Simulation summary

RPBE//rev-vdW-DF2 run on PtAl2 (space group Fm-3m), (111) surface, outer planes as cut: Al/Al/Pt/Al at depths of 0.0/1.7/2.6/3.4 Å (remark: not checked against measurements) finished: E_surf (at mid-range chemical potentials) = 1.92 J/m²
r2SCAN run on non-crystalline Ga-Zn oxide of metal composition Ga:Zn = 1:5, O atom (bonded to 4 Zn; 3.99 Å from the defect) at interstitial H (charge -1; as a hydroxyl; nearest metals Zn at 2.4 Å, Zn at 2.4 Å, Zn at 2.6 Å, Zn at 2.6 Å and Zn at 3.3 Å) (remark: not checked against measurements; a learned potential made the glass; it may ionize in a larger cell; metals trap two of the electrons, and in HSE06 such forms are almost never as stable as charge +1; includes a lasting rearrangement of the glass; without the cell's charged background, about 0.2 eV higher per unit of positive charge; with the core hole its sign may differ) finished: initial-state O 1s core-level shift (CLS) from the mean O binding energy in the defect-free film = -0.29 eV, change in the atom's initial-state O 1s binding energy on introducing the defect = 0.03 eV
r2SCAN+rVV10 run on NiCl2(10-14) + 1 NiCl2 unit, reaction Ni(CH3)* + Cl* + CH4(g) → Ni(CH3)2* + HCl(g) at the added Ni atom (originally bonded to 4 Cl), 1.44 nm² surface cell (remark: not checked against measurements; another spin state is close in energy) finished: ligand uptake energy (negative = exothermic) = 1.41 eV
RPBE//r2SCAN+rVV10 run on Si(111), with one H on each top Si atom, etch step (*Si)GeHCl2 → *SiH + GeCl2(g) (GeCl2 leaving), 1.15 nm² cell (remark: not checked against measurements) finished: reaction energy (to the adsorbed products, before desorption) = 0.15 eV
r2SCAN run on InGaZnO4 (amorphous, low density, 5.53 g/cm³), Ga atom (neighbours O at 1.84, 1.85 and 1.86 Å; nearest metal Zn at 3.15 Å; 1.89 Å from the defect) with the most spin in its sphere at an O vacancy (charge +1; the missing O was bonded to 2 In and 1 Ga; nearest metals Ga at 1.9 Å, In at 1.9 Å, In at 2.5 Å, Zn at 3.2 Å and In at 3.5 Å) (remark: not checked against measurements; a learned potential made the glass; this method's Ga and In couplings were 30 to 70% too small in two measured radicals; the isotropic part lacks core polarization; this form is never the stable one in HSE06) finished: ⁶⁹Ga Fermi-contact hyperfine constant = 1019 MHz, principal hyperfine parameter Aii(⁶⁹Ga), smallest by absolute value = 968 MHz, principal value of A(⁶⁹Ga) with the second-largest magnitude = 974 MHz, largest-magnitude principal value of the ⁶⁹Ga hyperfine tensor = 1116 MHz
PBEsol run on α-cristobalite SiO2(101) with 4.9 NH2 per nm², band of the rock of NH2 bonded to Hf and Si (2 modes per cell) at the reacting site after the step N-H* + Hf(NEtMe)4 → N-Hf(NEtMe)3* + HNEtMe, 1.6 nm² cell (remark: not checked against measurements; one of several forms of this termination; the product may have lower forms; less sure, as it couples to atoms that were held) finished: IR intensity per cell from the dynamic dipole normal to the surface = 12 km/mol
harmonic transition-state theory on rev-vdW-DF2 run on the reaction CHNH* → CNH* + H* on Rh(111) (remark: this method missed its lab check on barriers) finished: log10(kf/s⁻¹) at 200 °C = 6.5, log10(kf/s⁻¹) at 300 °C = 7.7, log10(kf/s⁻¹) at 400 °C = 8.6, log10 of the reverse rate constant in s⁻¹ at 300 °C, per site at unit coverages = 4.9
harmonic transition-state theory on optB88-vdW//rev-vdW-DF2 run on elementary step CH3CCN(CH3)CH3* → N(CH3)2* + CH3CC* on NiAl(110) with mixed Al/Ni termination (remark: the same calculation in rev-vdW-DF2 missed its lab check on barriers) finished: log10(kf/s⁻¹) at 200 °C = 8.9, log10(kf/s⁻¹) at 300 °C = 9.8, log10(kf/s⁻¹) at 400 °C = 10.4, log10 of the reverse rate constant in s⁻¹ at 300 °C, per site at unit coverages = 8.2, log10 of the reactive uptake coefficient per gas-surface collision at T = 300 °C = 0.0
r2SCAN with HSE06 band edges run on o-HfO2 (space group Pca21), Si at an interstitial site (remark: a lower state may be missing; the host's gap may be too narrow) finished: ε(2+/0) − Ev = 4.48 eV, Ec − ε(2+/0) = 1.61 eV, ε(0/2−) − Ev = 4.83 eV, Ec − ε(0/2−) = 1.26 eV, ε(2−/4−) − Ev = 5.04 eV, Ec − ε(2−/4−) = 1.04 eV
PBEsol ΔSCF on r2SCAN+rVV10 geometries run on a-Al2O3 functionalized with OH at 7.2 groups/nm², F atom (in HF, which has no bond to the surface; bonded to H; donating an H bond to O) of reacted SF4 (split into F2OS (with O from the slab, with no bond to the surface), HF (with H from the slab, with no bond to the surface) and F (on Al)), adsorbed at a surface density of 0.90 × 10¹⁴ per cm² (remark: its lab check passed, but had no case like this; one small patch, and a learned potential made the glass; the surface is metastable, as it has a lower form; other products may be lower) finished: F 1s XPS binding energy referred to the vacuum level of the surface before adsorption and calibrated to a single measured peak = 690.59 eV
RPBE//r2SCAN+rVV10 run on diamond(100)(2×1) + 11.9 F/nm², adsorbed on the bare symmetric-dimer surface, reaction 1/2 F2(g) → F(surface), 1.01 nm² surface cell (remark: r2SCAN+rVV10 missed its lab check on metals; r2SCAN+rVV10's magnetism here may be an artefact) finished: mean energy of reaction for building up this coverage from zero = -3.33 eV, average reaction energy from 7.9 per nm² to this coverage = -3.03 eV
ωB97M-V//r2SCAN+rVV10 run on amorphous Si3N4 with 4.3 NH2 and 4.3 NH per nm², reaction Co(CO)3(NO) → Co(CO)2(NO)* + CO, 1.16 nm² cell (remark: r2SCAN+rVV10 missed its lab check on barriers; its edge-sharing tetrahedra may be unusually reactive; its electronic state is in doubt; one patch of a glass that a learned potential made; the adsorbed and transition states count from slightly different forms of the surface; the slab has a lower form) finished: surface reaction barrier starting from the adsorbed state = 0.95 eV
a collision-limit estimate on ωB97M(2)//PBE0-D3(BJ) run on the gas-phase reaction SbH2(SH) → SbH2 + SH (remark: not checked against measurements) finished: log10 of an upper bound on the high-pressure rate constant in s⁻¹ at 200 °C = -10.6, log10 of an upper bound on the high-pressure rate constant in s⁻¹ at 300 °C = -5.8, log10 of an upper bound on the high-pressure rate constant in s⁻¹ at 400 °C = -2.4
ωB97M-V/C-PCM//B3LYP-D4 with no outer waters run on the aqueous equilibrium [Ge(C6H4O2)(OH)2(H2O)] + C6H6O2 ⇌ [Ge(C6H4O2)2(H2O)2] + H2O, ligand, in any protonation state: catecholate (remark: not checked against measurements, and ωB97M-V/SMD's mean absolute error on binding constants is 8.1 log units) finished: log Keq at 25 °C = -2.0
r2SCAN + Landauer transport run on Σ11 (110) twist grain boundary in bcc Mo (remark: this method missed its lab check) finished: RA product = 1.03 fΩ m², electron reflection coefficient R (mean) = 54.3 %, Landauer conductance per unit area = 0.5290 ×10¹⁵ S/m²
r2SCAN+SOC + Boltzmann transport with a constant mean free path run on lutetium aluminum boride LuAlB4 (space group Pbam), r²SCAN meta-GGA geometry, axes labelled b, a, c from longest to shortest (remark: the same calculation in r2SCAN missed its lab check; the mean Hall coefficient's sign depends on the scattering that is assumed; so anisotropic that a polycrystal's value can lie far from the mean) finished: low-field ordinary Hall constant at 295 K for a field applied along the a direction (positive if hole-like) = 5.11 ×10⁻¹⁰ m³/C, ordinary low-field Hall coefficient RH for B ∥ b at 295 K (negative for electrons) = -1.67 ×10⁻¹⁰ m³/C, weak-field ordinary Hall constant at 295 K for a c-axis field (positive if hole-like) = -4.31 ×10⁻¹⁰ m³/C, ordinary RH at 295 K (low-field limit, directional average, negative if electron-like) = -0.291 ×10⁻¹⁰ m³/C